hydroxylated monoclinic HfO2(001), with 7.6 bridging OH per nm², loss peak (mostly the O-H stretch of hydrogen-bonded OH bonded to two Hf) in the infrared difference spectrum (after less before, reacting groups only, field normal to the surface, 20 cm-1 line width) of the step O-H* + O-HfCl3* → (O)2HfCl2* + HCl (earlier: HfCl4 binds at O-H and loses Cl as HCl; one surface proton had also moved), 1.1 nm² cell; r²SCAN+rVV10 (remark: such values missed their lab check in r2SCAN+rVV10; the product may have lower forms); harmonic wavenumber: 3553 cm⁻¹
α-cristobalite SiO2(101) with a single-silanol density of 4.9 nm⁻², band of the C-H stretch of CH3 bonded to N (one mode per cell) at the reacting site after the step Hf-O-H* + SiH(NMe2)3 → Hf-O-SiH(NMe2)2* + HNMe2 (earlier: HfCl4 binds at O-H and loses Cl as HCl, then H2O replaces the grafted group's Cl with OH, releasing HCl (three times)), slab model with a cell area of 1.6 nm²; PBEsol (remark: such values missed their lab check in r2SCAN+rVV10; the product may have lower forms); harmonic wavenumber: 2965 cm⁻¹
Ru(0001) with 0.25 ML of O in hcp hollows, (2×2), band of the antisymmetric C-H stretch of CH3 bonded to three Ru (one mode per cell) at the reacting site after the step AlMe3 → AlMe2* + Me*, slab model with a cell area of 1.0 nm²; PBEsol (remark: such values missed their lab check in r2SCAN+rVV10; the product may have lower forms); harmonic wavenumber: 2948 cm⁻¹
hydroxylated hexagonal La2O3(0001), with 10.0 OH per nm², band of the bend of OH bonded to three La (the highest in wavenumber of 4 such; one mode per cell) at the reacting site before the step O-H* + HfCl4 → O-HfCl3* + HCl, 1.2 nm² cell; PBEsol (remark: such values missed their lab check in r2SCAN+rVV10; one of several forms of this termination); harmonic wavenumber: 842 cm⁻¹
pristine Rh(111), band of the antisymmetric deformation of CH3 bonded to C (the higher in wavenumber of 2 such; 3 modes per cell) at the reacting site after the step ZnEt2 → ZnEt* + Et*, slab model with a cell area of 1.0 nm²; PBEsol (remark: such values missed their lab check in r2SCAN+rVV10; the product may have lower forms); harmonic vibrational frequency (intensity-weighted average): 1421 cm⁻¹
tetragonal GeO2, N(O)–N(O) center, charge +2, C1 symmetry, further mode above the host's phonon bands: the highest of 2, largest on an O with 3 Ge as neighbours; r2SCAN; harmonic wavenumber: 969 cm⁻¹
AlN(10-10) passivated with one NH2 group on every outermost Al and one H atom on every outermost N, band of the Al-N stretch of NH2 bonded to Al (mixed with the motion of the slab's own bonds; rock of NH2 bonded to Al; 4 modes per cell) at the reacting site before the step N-H* + Hf(NMe2)4 → N-Hf(NMe2)3* + HNMe2, slab model with a cell area of 0.9 nm²; r²SCAN+rVV10; harmonic vibrational frequency (intensity-weighted average): 729 cm⁻¹; harmonic band position after H → D exchange: 703 cm⁻¹
Cl-passivated Si(001)-2×1, band of the Ge-Si stretch of Si bonded to three Cl and Ge (mixed with the symmetric Si-Cl stretch of Cl bonded to Si; skeletal bend at Si bonded to three Cl and Ge; one mode per cell) at the reacting site after the step SiCl2(g) + Cl* → SiCl3* (at a surface Ge atom next to Si), slab model with a cell area of 2.4 nm²; r²SCAN+rVV10 (remark: the product may have lower forms); harmonic wavenumber: 324 cm⁻¹
amorphous Si3N4 with 4.3 NH2/nm² and 4.3 NH/nm², band of the N-H stretch of NH bonded to Hf and Si (one mode per cell) at the reacting site after the step N-H* + Hf(NMe2)4 → N-Hf(NMe2)3* + HNMe2, slab model with a cell area of 1.2 nm²; rev-vdW-DF2 (remark: such values missed their lab check in r2SCAN+rVV10; one small patch, and a learned potential made the glass; the product may have lower forms); harmonic wavenumber: 3361 cm⁻¹
Si0.5Ge0.5(100) with every dimer's Si capped by OH and its Ge by H, the OH groups on alternate sides of the row, band of the O-H stretch of OH bonded to Si (3 modes per cell) at the reacting site before the step O-H* + HfCl4 → O-HfCl3* + HCl, slab model with a cell area of 1.2 nm²; rev-vdW-DF2 (remark: one random arrangement of the alloy); harmonic vibrational frequency (intensity-weighted average): 3664 cm⁻¹
wurtzite GaN (P63mc), Li on Ga's site next to Mg on Ga's site, charge -1, C1 but nearly Cs symmetry, local vibrational mode: the 2nd highest of 5, in a phonon gap; r2SCAN (remark: its lab check passed, but had no case like this; a nearby empty level may soften the modes too much); harmonic wavenumber: 459 cm⁻¹; harmonic frequency with ⁶Li replacing ⁷Li at the defect's Li site: 469 cm⁻¹
bare GaAs(110), band of the Ga-N stretch of N bonded to two C and Ga (mixed with the motion of the slab's own bonds; skeletal bend at N bonded to two C and Ga; the lower in wavenumber of 2 such; one mode per cell) at the reacting site after the step SiMe3(NMe2) → SiMe3* + NMe2*, slab model with a cell area of 1.4 nm²; rev-vdW-DF2 (remark: the product may have lower forms); harmonic wavenumber: 319 cm⁻¹